Simulation summary

At the DFT-r2SCAN level, neutral Mg on the Ni site in MgNi (space group P6<sub>3</sub>/mmc, No. 194) (36-atom cell, Ni-rich) shows a ΔE<sub>f</sub> of 0.89 eV.

At the rev-vdW-DF2 level, a neutral missing Ga atom in Ir<sub>2</sub>Ga (space group P2/m, No. 10) (24-atom cell, Ga-rich) (remark: doubtful: it includes the strain energy of another functional's geometry) shows a ΔE<sub>f</sub> of 2.24 eV.